Calculated properties

Compound  Symmetry  Theory  Result
ScNiRhAu  Pmmm  r2SCAN meta-GGA  ⟨V_Bader⟩(Sc) 9.5 Å3; ⟨V_Bader⟩(Ni) 12.8 Å3; ⟨V_Bader⟩(Rh) 17.6 Å3; ⟨V_Bader⟩(Au) 19.6 Å3
Sr6Ga2Bi  Immm  r2SCAN meta-GGA  ⟨V_Bader⟩(Sr) 27.7 Å3; ⟨V_Bader⟩(Ga) 48.1 Å3; ⟨V_Bader⟩(Bi) 70.2 Å3
TaAuRb₂Te₄  Fddd  r²SCAN+rVV10  ⟨V_Bader⟩(Rb) 30.8 Å3; ⟨V_Bader⟩(Au) 27.6 Å3; ⟨V_Bader⟩(Ta) 18.0 Å3; ⟨V_Bader⟩(Te) 47.2 Å3
Au₅Ag  Cmmm  r2SCAN meta-GGA  ⟨V_Bader⟩(Ag) 15.1 Å3; ⟨V_Bader⟩(Au) 17.9 Å3
Ba3YIrO6  R-3c  r2SCAN meta-GGA  ⟨V_Bader⟩(Ba) 22.9 Å3; ⟨V_Bader⟩(Y) 13.1 Å3; ⟨V_Bader⟩(Ir) 13.3 Å3; ⟨V_Bader⟩(O) 13.8 Å3
rutile FeF₂  P4₂/mnm  r²SCAN+U  ⟨V_Bader⟩(Fe) 9.8 Å3; ⟨V_Bader⟩(F) 13.5 Å3
AgRu₃Sc₄  R3̄m  r2SCAN meta-GGA  ⟨V_Bader⟩(Sc) 10.4 Å3; ⟨V_Bader⟩(Ru) 23.9 Å3; ⟨V_Bader⟩(Ag) 22.7 Å3
MgCuLaTe₃  P2₁/m  r²SCAN+rVV10  ⟨V_Bader⟩(La) 23.2 Å3; ⟨V_Bader⟩(Cu) 14.5 Å3; ⟨V_Bader⟩(Mg) 6.6 Å3; ⟨V_Bader⟩(Te) 41.1 Å3
Cu₂TlF₄  C2/c  r²SCAN+U  ⟨V_Bader⟩(Tl) 26.3 Å3; ⟨V_Bader⟩(Cu) 12.2 Å3; ⟨V_Bader⟩(F) 13.2 Å3
InSnBr2Cl  Imm2  r²SCAN+rVV10  ⟨V_Bader⟩(In) 23.2 Å3; ⟨V_Bader⟩(Sn) 25.2 Å3; ⟨V_Bader⟩(Br) 34.7 Å3; ⟨V_Bader⟩(Cl) 27.8 Å3
LaRbCl₄  Pnma  r²SCAN+rVV10  ⟨V_Bader⟩(Rb) 26.7 Å3; ⟨V_Bader⟩(La) 19.8 Å3; ⟨V_Bader⟩(Cl) 29.3 Å3
FeNb₃P₆O₂₄  R3  r²SCAN+U  ⟨V_Bader⟩(Fe) 7.3 Å3; ⟨V_Bader⟩(Nb) 8.8 Å3; ⟨V_Bader⟩(P) 2.8 Å3; ⟨V_Bader⟩(O) 16.4 Å3
Ru₃K₂O₈  C2/m  r2SCAN meta-GGA  ⟨V_Bader⟩(K) 19.9 Å3; ⟨V_Bader⟩(Ru) 10.9 Å3; ⟨V_Bader⟩(O) 14.4 Å3
C₁₇H₁₃AgClN₃S  P1̄  r²SCAN+rVV10  ⟨V_Bader⟩(Ag) 24.1 Å3; ⟨V_Bader⟩(C) 10.3 Å3; ⟨V_Bader⟩(N) 13.0 Å3; ⟨V_Bader⟩(H) 6.3 Å3; ⟨V_Bader⟩(S) 23.6 Å3; ⟨V_Bader⟩(Cl) 31.0 Å3
C5H13ClN2O2S  P21/m  r²SCAN+rVV10  ⟨V_Bader⟩(C) 8.3 Å3; ⟨V_Bader⟩(H) 5.3 Å3; ⟨V_Bader⟩(O) 18.3 Å3; ⟨V_Bader⟩(N) 11.0 Å3; ⟨V_Bader⟩(S) 5.6 Å3; ⟨V_Bader⟩(Cl) 33.9 Å3
Ta₂CuLaO₇Cl  P4/mmm  r2SCAN meta-GGA  ⟨V_Bader⟩(La) 17.0 Å3; ⟨V_Bader⟩(Cu) 11.2 Å3; ⟨V_Bader⟩(Ta) 9.4 Å3; ⟨V_Bader⟩(O) 14.1 Å3; ⟨V_Bader⟩(Cl) 29.8 Å3
CdNi₂Pr₂  P4/mbm  r2SCAN meta-GGA  ⟨V_Bader⟩(Pr) 21.5 Å3; ⟨V_Bader⟩(Ni) 19.8 Å3; ⟨V_Bader⟩(Cd) 26.6 Å3
C11b CuHf₂  -  r2SCAN meta-GGA  ⟨V_Bader⟩(Hf) 17.8 Å3; ⟨V_Bader⟩(Cu) 18.8 Å3
NbTa₂Ti₂B₆  Cmmm  r2SCAN meta-GGA  ⟨V_Bader⟩(Ti) 9.1 Å3; ⟨V_Bader⟩(Ta) 13.8 Å3; ⟨V_Bader⟩(Nb) 11.4 Å3; ⟨V_Bader⟩(B) 9.5 Å3
In₈Ag₃Ba₃  Immm  r2SCAN meta-GGA  ⟨V_Bader⟩(Ba) 28.1 Å3; ⟨V_Bader⟩(Ag) 25.3 Å3; ⟨V_Bader⟩(In) 28.8 Å3
In₃Rh₂La₃  C2/m  r2SCAN meta-GGA  ⟨V_Bader⟩(La) 24.4 Å3; ⟨V_Bader⟩(Rh) 23.3 Å3; ⟨V_Bader⟩(In) 29.8 Å3
Sr3Co2O5Cl2  Imm2  r²SCAN+U  ⟨V_Bader⟩(Sr) 16.3 Å3; ⟨V_Bader⟩(Co) 8.2 Å3; ⟨V_Bader⟩(O) 12.8 Å3; ⟨V_Bader⟩(Cl) 27.4 Å3
Tl3Zn2Cl2F5  I4/mmm  r²SCAN+rVV10  ⟨V_Bader⟩(Tl) 25.3 Å3; ⟨V_Bader⟩(Zn) 9.1 Å3; ⟨V_Bader⟩(Cl) 26.9 Å3; ⟨V_Bader⟩(F) 12.7 Å3
Sn₄RuLi  I4/mcm  r2SCAN meta-GGA  ⟨V_Bader⟩(Li) 3.5 Å3; ⟨V_Bader⟩(Ru) 21.0 Å3; ⟨V_Bader⟩(Sn) 24.9 Å3